Computed values

Calculations on HCOOH on Ir(111) in the presence of preadsorbed EtCp (1.2 ligands/nm²) (1.61 nm² cell) with rev-vdW-DF2 (remark: this method missed its lab check on clean surfaces) yield an adsorption energy E<sub>ads</sub> (negative = bound) of -0.64 eV.